DFT results

Calculations on yttrium gold oxide (Y$_{2}$AuO$_{4}$) (I4/mmm) with WC yield a stiffness matrix element C44 of 0.66 GPa. Calculations on the Au-Ni-Sn compound AuNiSn$_{2}$ (P3m1) with PET-OMat-S (machine-learned potential) yield a stiffness matrix element C44 of 40.93 GPa, a ν$_{VRH}$ of 0.350, an aggregate compressional wave velocity V$_{P}$ of 3.569 km/s, a transverse wave speed c$_{T}$ in a polycrystalline solid of 1.714 km/s and a Debye temperature from elastic constants of 210.6 K. Calculations on Hf2CrN3 (P-3m1) with PET-OMat-S (machine-learned potential) (remark: not the ground state) yield a stiffness matrix element C44 of 167.6 GPa, a ν$_{VRH}$ of 0.257, an aggregate compressional wave velocity V$_{P}$ of 6.116 km/s, a transverse wave speed c$_{T}$ in a polycrystalline solid of 3.498 km/s and a Debye temperature from elastic constants of 526.4 K. With MACE-MPA-0 (machine-learned potential), we obtain for the Ru-Cu-Al compound RuCuAl$_{2}$ (P4mm) a stiffness matrix element C44 of 86.44 GPa, a ν$_{VRH}$ of 0.268, an aggregate compressional wave velocity V$_{P}$ of 6.242 km/s, a transverse wave speed c$_{T}$ in a polycrystalline solid of 3.513 km/s and a Debye temperature from elastic constants of 489.7 K.